DFT results

- B2 VRu in Pm-3m, manganese replacing vanadium, 25% Mn-doped: r2SCAN+rVV10 (remark: doubtful: the cells may be in different spin or electronic states, so their differences needn't come from the stated change) density of states within about 0.4 eV of the Fermi level 0.810 states/eV per atom
- MoNi9Al2 in P4/mmm, Mn substituting for Ni (site 4 of 4), 11.1% Mn: AM05 density of states within about 0.4 eV of the Fermi level 0.807 states/eV per atom, spin polarisation near the Fermi level -18.30 %, net spin moment of the cell 2.341 μB, largest spin moment on one atom 2.076 μB
- CuIn4AlO8 in F-43m, neutral copper on the indium site, periodic cell with 28 atoms: PBEsol density of states within about 0.4 eV of the Fermi level 0.310 states/eV per atom, spin polarisation near the Fermi level -52.59 %, net spin moment of the cell 2.048 μB, largest spin moment on one atom 0.535 μB
- L12 TaCo3: r2SCAN+rVV10 density of states within about 0.4 eV of the Fermi level 0.819 states/eV per atom
- Hf2Nb2TiC5 in R3m: LDA density of states within about 0.4 eV of the Fermi level 0.293 states/eV per atom
- ZrTi3CrC5 in R3m, neutral zirconium-site vacancy, periodic cell with 40 atoms: r2SCAN density of states within about 0.4 eV of the Fermi level 0.355 states/eV per atom
- HfZr4MoN6 in P3m1, W substituting for Zr (site 1 of 4), 1 in 16: PBEsol density of states within about 0.4 eV of the Fermi level 0.353 states/eV per atom
- LaY2In6 in P6/mmm, neutral native yttrium interstitial, periodic cell with 27 atoms: HSE06 density of states within about 0.4 eV of the Fermi level 0.417 states/eV per atom
- TaPd2Cu in I4/mmm: PBEsol density of states within about 0.4 eV of the Fermi level 0.505 states/eV per atom
- Ti2Cr2GaS8 in Imm2: r2SCAN+rVV10 density of states within about 0.4 eV of the Fermi level 0.117 states/eV per atom, spin polarisation near the Fermi level 60.37 %, largest spin moment on one atom 2.798 μB
- Hf10In3Sb3 in P-62m, tin replacing indium, 1 out of 6: r2SCAN+SOC density of states within about 0.4 eV of the Fermi level 0.597 states/eV per atom
- Nb6FeSn2 in P31m, lead replacing tin, 1 out of 6: r2SCAN density of states within about 0.4 eV of the Fermi level 0.726 states/eV per atom